DFT results

Formula; System; Method; Remark; Percolation barrier for migration, referenced to the deepest site, charge +1 [eV]
H interstitial in amorphous In-Hf-Zn-O (In:Hf:Zn = 3:1:2); 145-atom sample no. 6; r2SCAN meta-GGA; "a learned potential made the glass; the activation energy is too high, to judge by measurements on In-Ga-Zn oxides; corrected for the glass's own relaxation"; 1.69